Computed values

Compound  Space group  Case  Theory  Remark  Result  experiment
NiSi<sub>3</sub>P<sub>4</sub>  #8  -  Meep, on r2SCAN with the gap of HSE06  -  wire-grid extinction ratio at 365 nm 37.2 dB; wire-grid transmittance at 365 nm 64 %  -
Yb<sub>2</sub>OsH<sub>6</sub>  #225  -  r2SCAN  -  volume 10.2 Å³ per atom  -
Cu<sub>13</sub>Al<sub>2</sub>SnS<sub>16</sub>  #25  -  r2SCAN  -  shear modulus 27 GPa; Young's modulus 74 GPa  -
Cs<sub>4</sub>GaAlBi<sub>4</sub>(010)  #11  -  r2SCAN  -  surface energy 0.25 J/m²  -
InTaCl<sub>3</sub>  #148  -  r2SCAN with spin-orbit coupling  -  share of Rashba's pattern in the conduction edge's spins in r2SCAN 0.00 %; valley splitting of the valence edge in r2SCAN 0.000 meV  -
LaAsO4  I41/amd  -  HSE06  -  formation energy -2.49 eV per atom  LaAsO4 (P21/c): formation enthalpy = -1556.9 kJ/mol (298 K)
Zr5Mo  C2/m  -  r2SCAN  -  formation energy 0.03 eV per atom  -
Cu<sub>3</sub>TaTe<sub>2</sub>Se<sub>2</sub>  #216  temperature: 900, bands: hse06, carriers: electrons, doping: 19  phonons at Γ and the response to a field (r2SCAN)  -  static permittivity, as AMSET was given it 7.8; polar phonon's effective energy 24 meV  -
rosiaite-type SrSb<sub>2</sub>O<sub>6</sub>  -  -  r2SCAN+rVV10  -  formation energy -2.14 eV per atom  -
LiCaTa<sub>2</sub>O<sub>4</sub>F  #188  -  r2SCAN  -  shear modulus 74 GPa; Young's modulus 186 GPa  -
Ge<sub>6</sub>Sb<sub>3</sub>As  #6  -  HSE06+D3  -  calculated band gap 0.63 eV  -
Tl<sub>2</sub>SeS  #69  temperature: 600, bands: hse06, carriers: holes, doping: 19  AMSET without the carriers' screening of phonons (r2SCAN's bands fitted to HSE06's, with spin-orbit coupling)  -  mobility of holes at 600 K by AMSET 13 cm²/(V s); mobility of holes at 600 K by AMSET along the second-best axis 8 cm²/(V s); share of polar phonons in the pure crystal's scattering of holes at 600 K 94 %; rate at which polar phonons scatter holes in the pure crystal at 600 K 286.7 per ps; mobility with 10¹⁹ holes per cm³ at 600 K by AMSET 12 cm²/(V s); conductivity with 10¹⁹ holes per cm³ at 600 K by AMSET 20 S/cm  -
FeTi<sub>6</sub>SbO<sub>16</sub>  #47  -  r2SCAN+U  without LO-TO splitting  highest zone-center phonon frequency 804 cm⁻¹  -
Ge<sub>3</sub>TeSe<sub>2</sub>  #156  -  HSE06+D3  -  calculated band gap 0.67 eV  -
ZrTi<sub>3</sub>  #191  -  r2SCAN  -  net magnetic moment 0.00 μB per atom  -
NiAu<sub>3</sub>O<sub>6</sub>  #15  temperature: 300, grain: 50  Boltzmann equation in r2SCAN+U  -  mean width of the phonons, as a share of their frequency, at 300 K by the Boltzmann equation in r2SCAN+U 1.08 %; share of the lattice thermal conductivity that is tunnelling between modes at 300 K by the Boltzmann equation in r2SCAN+U 1.01 %  -